* chalcopyrite ZnSiP2 [I-42d], ε_[110] = -3%, uniaxial: hybrid DFT (HSE06) atomic volume 19 Å³/atom
* Ti2MoNbC4 [P4mm]: OFR2 atomic volume 10 Å³/atom
* stannite ZnAg2SnTe4: hybrid DFT (HSE06) calculated direct band gap 0.464 eV, directionally averaged hole effective mass (harmonic mean) 0.153 mₑ
* TaPt2Ni [I-4m2]: EAM (force field) elastic stiffness c44 94.66 GPa, Hill-averaged Poisson ratio 0.408, polycrystalline longitudinal elastic wave velocity vl 3.980 km/s, isotropic aggregate VS 1.569 km/s, elastic Debye temperature θD 217.2 K
* C5Bi4 [R3c]: HSE06+D3(BJ) calculated electronic band gap 0.0 eV
* WRh3 [P63/mmc]: DFT-PBEsol density of states N(E) averaged over approximately EF ± 0.2 eV 0.731 states/eV per atom
* Sc4NbV3Si4 [I-42m]: DFT (r2SCAN) (remark: doubtful: the cell and its end members may not have kept one structure) alloy formation enthalpy from the P4/nmm parent compounds ScNbSi and ScVSi 5.675 meV/atom
* TaNbInC [P-3m1]: WC density of states N(E) averaged over approximately EF ± 0.2 eV 0.438 states/eV per atom
* Sr2NiO3 [Immm]: DFT (LDA) (remark: doubtful: it includes the strain energy of another functional's geometry) enthalpy of formation -2.5 eV/atom
* BeZnGe2N4 [I-4], pressurized to 3 GPa: r2SCAN+D3(BJ)+SOC atomic volume 10 Å³/atom
* MgCd4S2Se3 [Imm2], -1.5% biaxial strain in the (001) plane: DFT (r2SCAN) lowest zone-center optical phonon frequency (negative if imaginary) 34.70 1/cm, ε∞ (isotropic average) 5.613, long-wavelength index of refraction (isotropic average) 2.369
* 10H-SiC [P3m1], ε_[0001] = -0.5%, uniaxial: DFT (LDA) energy difference ΔE with respect to the unstrained lattice 0.452 meV/atom, axial stress under uniaxial loading (tensile positive) -2.771 GPa